DFT results

compound & symmetry & system & theory & remark & result \\
\hline
wurtzite GaN co-doped with Ca (16.7% of cation sites) and Si (16.7% of cation sites) & - & unstressed, one Ga$_{32}$Ca$_8$Si$_8$N$_{48}$ SQS, +P to −P along the lowest unconstrained path located, 48 f.u. switched & GGA-PBEsol & not checked against measurements & ferroelectric switching energy barrier 80.9 meV per formula unit \\
gas-phase reaction InFCl2 → InCl2 + F & - & - & PBE0-D3(BJ) & not checked against measurements & bond dissociation enthalpy at 298 K 420.9 kJ/mol; ΔrS(298 K, 1 bar) 134 J/(mol K) \\
amorphous mixed oxide of indium, gallium and zinc in the atomic proportions 2:1:2 & - & O atom (of a hydroxyl; neighbours Zn at 1.96 Å (which has 4 O), Zn at 2.28 Å (5 O), In at 2.53 Å (6 O); H at 0.968 Å; 0.97 Å from the defect) at interstitial H (charge -1; as a hydroxyl; nearest metals Zn at 2.5 Å, In at 2.6 Å, Ga at 2.6 Å, Zn at 2.6 Å and Zn at 2.7 Å) & r2SCAN ΔSCF & a learned potential made the glass; it may ionize in a larger cell; metals trap two of the electrons, and in HSE06 such forms are almost never as stable as charge +1; without the cell's charged background, about 0.2 eV higher per unit of positive charge & oxygen 1s core-level binding energy minus its mean value in the film without defects 0.50 eV \\
Gd,Ta-codoped polar orthorhombic Hf$_{0.5}$Zr$_{0.5}$O$_2$ (Pca2₁) with 3.12% Gd and 3.12% Ta on the cation sites & - & relaxed lattice parameters and positions (zero stress), one Hf$_{15}$Zr$_{15}$GdTaO$_{64}$ SQS, no configurational averaging & r²SCAN & not checked against measurements & cell parameter a 5.273 Å; b-axis length 5.059 Å; cell parameter c 5.087 Å \\
Si$_2$CN$_4$ (silicon carbodiimide nitride) & Aea2, no. 41 & H$_{\mathrm{N}}$ center, site 8b, first coordination shell 1 × C, average site–C distance 1.21 Å & r2SCAN with HSE06 band edges & such peaks were too low in GaN & peak emission energy E$_{em}$ for electron capture at charge +2 (if radiative) 2.35 eV \\
hydroxylated (-111) face of monoclinic-phase HfO$_2$ bearing 2.3 terminal and 2.3 bridging OH groups per square nanometer & - & F atom (bonded to Hf of the surface; accepting an H bond from O) of reacted HF (split into F (on Hf) and H (on O)), areal coverage of 0.76 per square nanometer & HSE06 ΔSCF on r2SCAN+rVV10 geometries & not checked against measurements; other products may be lower & F 1s binding energy shift relative to F bonded to H in gas-phase HF -4.92 eV \\
Nb$_3$B$_3$C & Cmcm, no. 63 & after r2SCAN structural relaxation, unit cell with c < a < b & LAK + Boltzmann transport with a constant mean free path & the same calculation in r2SCAN missed its lab check; so anisotropic that a polycrystal's value can lie far from the mean & normal Hall coefficient at 295 K (low field along a, negative for n-type conduction) -6.54 ×10⁻¹⁰ m³/C; ordinary Hall effect (OHE) coefficient in a weak b-axis magnetic field at 295 K (negative for electrons) -1.49 ×10⁻¹⁰ m³/C; initial slope dρ_H/dB of the ordinary Hall resistivity at 295 K for B ∥ c (negative if electron-like) -5.79 ×10⁻¹⁰ m³/C; ordinary Hall coefficient R$_0$ in the weak-field limit at 295 K, averaged over directions (negative for electron-like carriers) -4.61 ×10⁻¹⁰ m³/C \\
the gas-phase reaction TiCp(NMe2)3 → TiCpH(NMe2)2 + MeN=CH2 & - & - & CCSD(T)//PBE0-D3(BJ) & not checked against measurements & reaction enthalpy change, ΔH$_{rxn}$ (298 K) 171.7 kJ/mol \\
Ga dangling bond (backed by three As) with added OH near the interface of Al2O3 on In0.5Ga0.5As(110) & - & depth 0.8 Å in In$_{0.5}$Ga$_{0.5}$As, interface 2 = lower (110) In$_{0.5}$Ga$_{0.5}$As face meeting Al$_2$O$_3$ & HSE06 & one site in one model; the site was built around H, so may be tight; a lower structure may be missing; the passivant also bonds to other atoms; includes a wider rearrangement of the stack; not checked against measurements & E$_B$ vs. free OH radical, positive if bound, constant charge 0 5.23 eV; binding energy (positive if bound) relative to a free OH radical (Fermi level at the VBM of In0.5Ga0.5As) 4.01 eV; binding energy (positive if bound) relative to a free OH radical (Fermi level at mid-gap of In0.5Ga0.5As) 4.27 eV; binding energy (positive if bound) relative to a free OH radical (Fermi level at the CBM of In0.5Ga0.5As) 4.53 eV \\
O vacancy near the monoclinic-HfO$_2$(001)/amorphous-SiO$_2$ interface & - & 2.2 Å into the amorphous SiO2 from interface 1, total charge +1, reaction: among the atoms of Si-H-Si, a step that breaks Hf-O, Hf-O, Si-O, Si-O and Si-H and forms Si-Si and O-H & r²SCAN & one path at one site in one model; a more direct path may be much lower; may include a change elsewhere in the stack; the products have a lower arrangement; only H's modes are counted; not checked against measurements & ZPE(TS) − ZPE(initial state), H isotope -0.084 eV; zero-point correction to the forward migration or reaction barrier for ²H -0.059 eV; change in reverse barrier height due to zero-point energy, H case -0.141 eV; ZPVE correction to the reverse reaction barrier with D -0.100 eV; ZPE correction to the reaction energy (H) 0.057 eV; zero-point energy contribution to ΔE of reaction, with deuterium 0.040 eV \\
an isolated pair of neutral Si and Pb atoms & - & lowest electronic state found, classical scattering by the repulsive part of the potential, by centre-of-mass energy & scalar-relativistic LDA & not checked against measurements & cross section for momentum transfer at an energy of 100 eV 4.16 Å²; cross section for momentum transfer at an energy of 300 eV 2.59 Å²; cross section for momentum transfer at an energy of 1000 eV 1.39 Å²; cross section for momentum transfer at an energy of 3000 eV 0.695 Å² \\
the gas-phase reaction Ge(nPr)4 → GeH(nPr)3 + propene & - & - & r2SCAN-D4//PBE0-D3(BJ) & not checked against measurements & reaction enthalpy change, ΔH$_{rxn}$ (298 K) 106.9 kJ/mol \\
tetragonal polymorph of ZrO$_2$ (P42/nmc) with germanium replacing 6.25% of the host cations & - & film constrained in plane to the (111) net of the polar phase, biaxially strained by +2%, own lowest-energy orientation, alloy modeled by one Zr$_{30}$Ge$_2$O$_{64}$ SQS & r²SCAN & not checked against measurements; the tetragonal cell is distorted, and is tetragonal only on average & one third of the trace of the optical dielectric tensor 4.95 \\
copper interstitial in amorphous MgAl$_2$O$_4$ & - & mean over the most stable site of each cell & DD-PBE0 on r2SCAN geometries & not checked against measurements; a learned potential made the glass & trap level E$_t$ − E$_v$ (+2/+1) 2.79 eV; trap level E$_t$ − E$_v$ (+1/-1) 5.55 eV \\
amorphous TiO2 with 4.1 OH per nm² & - & tetrakis(dimethylamido)hafnium adsorbed on a full inhibitor layer of pyridine (bound by pyridine + H* → C5H6N*; 1.4 per nm²), 1.46 nm² cell, gas at 10 Pa & transition-state theory on optB88-vdW//r2SCAN+rVV10 & not checked against measurements; one patch of a glass that a learned potential made; the reference layer relaxed to a lower form; with estimated vibrations & lg θ$_{eq}$ for molecular adsorption at 250 °C, with no reactions considered -1.3 \\
diamond-cubic germanium & - & Zn$_{\mathrm{Ge}}$ center, at the measured lattice, charge -2, atom: Ge with 1 Zn at 2.38 Å and 3 Ge at 2.44 Å, 2.4 Å from the defect & r2SCAN ΔSCF & such values missed their lab check; one k-point can split like atoms by about 0.3 eV & Ge 2p binding energy shift with respect to the pristine bulk -0.96 eV; initial-state Ge 2p binding-energy shift with respect to the pristine crystal -0.96 eV; final-state contribution to the Ge 2p core-level shift relative to the perfect crystal 0.00 eV \\
bare Cu(111) & - & full inhibitor layer of (dimethylamino)trimethylsilane (bound by SiMe3(NMe2) → SiC5H14N* + ½ H2), 1.48 nm² cell, 2.7 molecules per nm² & optB88-vdW//r2SCAN+rVV10 & r2SCAN+rVV10 missed its lab check on layers' densities and losses; the full layer is unfavourable at 200 °C and 100 Pa; the full layer's count is a toss-up; this layer may not form & total reaction energy of the layer divided by its number of molecules 0.11 eV; reaction energy of putting back the most weakly held molecule 0.13 eV \\
tetragonal (P42/nmc) ZrO2 & - & clamped to the polar phase's (001) plane at +1% biaxial strain, in its own lowest orientation & r2SCAN+rVV10 & not checked against measurements & one third of the trace of the optical dielectric tensor 5.06 \\
gas-phase reaction WF2(OH)4 → WF(OH)4 + F & - & - & a collision-limit estimate on ωB97M-V//PBE0-D3(BJ) & not checked against measurements & log10(k∞,max/s⁻¹) at 200 °C -31.8; log10(k∞,max/s⁻¹) at 300 °C -23.4; log10(k∞,max/s⁻¹) at 400 °C -17.5 \\
Lu/Ta co-substituted HfO$_2$ (monoclinic, P21/c) with cation fractions of 6.25% and 6.25%, respectively & - & relaxed lattice parameters and positions (zero stress), one Hf$_{28}$Lu$_2$Ta$_2$O$_{64}$ SQS, no configurational averaging & r2SCAN+rVV10 & not checked against measurements & B$_{VRH}$ 186 GPa; modulus of rigidity (Hill average) 102 GPa \\
SiH$_2$F$_2$/Ir(211) & - & - & r2SCAN+rVV10//rev-vdW-DF2 & the same calculation in rev-vdW-DF2 missed its lab check on binding energies; some starts fell apart, so it may be short-lived & harmonic ΔG$_{ads}$ at 200 °C, 10 Pa 0.64 eV; harmonic ΔG$_{ads}$ at 300 °C, 10 Pa 0.85 eV; harmonic ΔG$_{ads}$ at 400 °C, 10 Pa 1.06 eV \\
gaseous CNMe & - & name: methyl isocyanide & PBE0-D3(BJ)//ωB97X-D3(BJ) & not checked against measurements; the ion is at best metastable; a dipole-bound anion wouldn't show in this basis & adiabatic electron affinity EA_ad (anion fragments into a weakly bound complex) -0.32 eV \\
gas-phase reaction Ru(EtCp)2 → Ru(EtCp) + EtCp & - & - & a collision-limit estimate on PBE0-D3(BJ) & not checked against measurements & log10(k∞,max/s⁻¹) at 200 °C -40.7; log10(k∞,max/s⁻¹) at 300 °C -29.7; log10(k∞,max/s⁻¹) at 400 °C -22.0 \\
the gas-phase ligand exchange RuOF4 + AlCl3 → RuOClF3 + AlCl2F & - & - & ωB97M-V on a saddle from the learned potential OrbMol-v2 & not checked against measurements; DFT didn't confirm this saddle & relative electronic energy of the singlet TS for step 1 of 2 (separated reactants taken as zero) -69.3 kJ/mol \\
amorphous mixed oxide of indium, gallium and zinc in the atomic proportions 4:2:3 & - & O atom (bonded to 2 In and 1 Zn; 3.43 Å from the defect) at interstitial H (charge -1; as a hydroxyl; nearest metals In at 2.6 Å, In at 2.8 Å, Zn at 2.8 Å, In at 2.9 Å and Zn at 3.0 Å) & r²SCAN & such values missed their lab check; a learned potential made the glass; it may ionize in a larger cell; metals trap two of the electrons, and in HSE06 such forms are almost never as stable as charge +1 & nuclear quadrupole coupling constant C_Q of ¹⁷O 4.88 MHz; electric field gradient asymmetry parameter 0.61 \\
reaction W((CH3)3CN)2* → W(CH3C(CH2)(CH3)N)((CH3)3CN)* + H* on W(110) & - & - & harmonic transition-state theory on r2SCAN+rVV10//rev-vdW-DF2 & the same calculation in rev-vdW-DF2 missed its lab check on barriers; a ligand is bound by another atom than usual & 300 °C reverse rate constant per site at unit coverages, log10(k/s⁻¹) -0.5 \\
transition state in the aqueous cleavage of the Ta-O bond of TaO(OH)2-OTaO(OH)2 (a cluster model of Ta2O5) by OH⁻ & - & 3 further explicit waters, etchant at 1 mol/L, hydrolysis; at this point: Ta-O breaks & ωB97M-V/SMD//B3LYP-D4 & - & Wiberg bond order between the central Ta and the leaving O 0.05; IAO charge on the central Ta atom 1.99 e; IAO atomic charge on the departing O atom -0.87 e \\
splitting of an adsorbed NHNH molecule into 2 NH adspecies on N/Ti-terminated TiN(100) & - & - & RPBE//rev-vdW-DF2 & - & reaction barrier measured from the adsorbed reactant 1.49 eV; apparent activation barrier, referenced to the gas-phase reactant 0.17 eV \\
gaseous B(OEt)3⁺ & - & doublet, cation of: triethoxyborane (TEB) & ωB97X-D3(BJ) & - & B Hirshfeld charge 0.35 e; least positive Hirshfeld charge on one ethoxo ligand 0.05 e; most positive Hirshfeld charge on one ethoxo ligand 0.55 e; Hirshfeld spin population on the B atom 0.01; lowest Hirshfeld spin population on one ethoxo ligand 0.02; highest Hirshfeld spin population on one ethoxo ligand 0.93 \\
glassy InGaZnO$_4$ & - & reaction In-O + H2O → In-OH + H-O of one molecule with one In-O bond, at one 2.27 Å bond picked as typical, with the attacked In bonded to 6 O, and the leaving O to 2 Ga, 1 Zn and 1 In at angles of 95°, 96° and 96° to the bond & r2SCAN+rVV10 & a learned potential made the glass; other bonds change too; the attacked bond doesn't fully break & zero-point energy correction to the reaction energy (relative to the free gas and the empty glass) 0.09 eV \\
(2×1)-reconstructed Si(100) surface with each dimer atom capped by one H & - & C atom (in C5H13AlO; bonded to H, O and 2 C) of reacted AlMe2(OiPr) (inserted into a surface Si-Si bond), areal coverage of 0.85 per square nanometer & PBEsol ΔSCF on r2SCAN+rVV10 geometries & not checked against measurements; other products may be lower; less sure, as electrons probably drifted into a level that the hole pulls down & ΔBE(C 1s) vs. C bonded to H, O and 2 C in AlMe2(OiPr)(g) -0.20 eV \\
sudburyite (palladium monoantimonide) & - & after r2SCAN structural relaxation & PBEsol + Boltzmann transport with a constant mean free path & not checked against measurements & transverse orbital magnetoresistance Δρ/ρ at Bλ = 100 T nm (averaged over three axes) 1.0 %; transverse orbital magnetoresistance Δρ/ρ at Bλ = 1000 T nm (averaged over three axes) 30 %; longitudinal Lorentz-force magnetoresistance Δρ/ρ$_0$ (three-axis mean, B × mean free path = 100 T nm) 0.52 %; longitudinal Lorentz-force magnetoresistance Δρ/ρ$_0$ (three-axis mean, B × mean free path = 1000 T nm) 13 % \\